Simulation summary

- MnFe2CuN in P4/mmm: r2SCAN color coordinate L* 75, colour parameter a* -1, CIELAB yellow-blue coordinate b* 7, CIE 1976 a,b chroma 8
- tetragonal SnRh₆W in P4/mmm, No. 123: r2SCAN average QTAIM charge of W 1.18 e, average QTAIM charge of Rh -0.34 e, average QTAIM charge of Sn 0.85 e
- LaGdCu2O2Te2 in P4mm: r2SCAN shifted to the HSE06 gap RI (long-wavelength limit) 2.79, ε∞ 7.78, n at 589 nm 3.11, optical birefringence (λ → ∞) 0.050, double refraction for 589 nm light 0.124, direct-transition absorption onset at α = 1 × 10⁴ cm⁻¹ 2.30 eV
- tetragonal CrHg₂F₂ in P4/mbm, No. 127: r2SCAN+rVV10 cell volume per atom 18.2 A^3/atom
- orthorhombic IrScSi₂ in Pnma, No. 62: r2SCAN C11 330 GPa, C12 95.6 GPa, C13 61.1 GPa, C22 285 GPa, C23 82.0 GPa, C33 355 GPa
- tetragonal Ir₆MnTi in P4/mmm, No. 123: r2SCAN Ti 3d electron count per atom (filled states) 2.8, occupied Ti 3d band centre relative to EF -2.66 eV, Mn 3d electron count per atom (filled states) 5.6, occupied Mn 3d band centre relative to EF -2.86 eV, Ir 5d electron count per atom (filled states) 7.9, occupied Ir 5d band centre relative to EF -3.42 eV
- monoclinic CoTi₂As in P2₁/m, No. 11: r2SCAN average Bader volume per Ti atom 10.4 Å3, average Bader volume per Co atom 17.1 Å3, average Bader volume per As atom 21.2 Å3
- tetragonal In₂ZnTi₉ in P4/mmm, No. 123: r2SCAN In 5p electron count per atom (filled states) 2.9, occupied In 5p band centre relative to EF -2.44 eV